ordered Sc0.75In0.25N [C2/m] by MACE-MPA-0 (machine-learned potential) -> formation energy -1.4 eV per atom